DFT results

Crystal	Space group	Theory	Formation enthalpy [eV per atom]	lab value
Li₂Be₃GeN₄	C2/m	DFT-r2SCAN	-0.90	-
Ra₂TeF₂	P4/mmm	r2SCANh	-3.26	-
KNaMn₂O₄	Pmn2₁	r2SCAN+U+rVV10	-2.00	-
NaCu2InI6	Cm	r2SCAN+rVV10	-0.57	-
chalcopyrite MgSiP₂	-	DFT-r2SCAN	-0.53	-
KLaW₂O₈	I-4	DFT-HSE06	-2.57	-
InI	Cmcm	r2SCAN+rVV10	-0.52	formation enthalpy -116.3 kJ/mol (298 K)
TaCoIr₄	Amm2	DFT-PBE	-0.29	-
V3Te4	C2/m	DFT-PBE	-0.32	-
NaY₂CuS₄	R3m	DFT-r2SCAN	-1.86	-
Sr₂NiPtO₆	C2/m	DFT-r2SCAN	-1.73	-
Ca(OH)Cl·H2O	Cm	r2SCAN+D3	-1.81	-
Ca₂TiGeO₆	R3	DFT-HSE06	-2.75	-
EuZnH₄	P2₁/m	DFT-r2SCAN	-0.37	-
LiMn₂VO₆	R3	r2SCAN+rVV10	-2.32	-
Ba₂MnTiO₆	Fm-3m	r2SCAN+U	-2.92	-
Rb₂CoMnSe₄	C2	DFT-r2SCAN	-0.92	-
Ba3Sn2O5(OH)4	C2	r2SCAN+rVV10	-2.09	-
SrTcRhSi₂	I-4m2	DFT-PBEsol	-0.71	-
YMoF₆	Fm-3m	r2SCAN+U	-3.60	-
Nb3Ni2Si	Fd-3m	DFT-r2SCAN	-0.42	-
SrCa2Ti2O7	Cmc21	DFT-r2SCAN	-3.40	-
ordered Ga₀.₇₅Al₁.₂₅O₃	R3	DFT-r2SCAN	-2.84	-
RbLu₂F₇	P6₃/m	DFT-r2SCAN	-4.10	-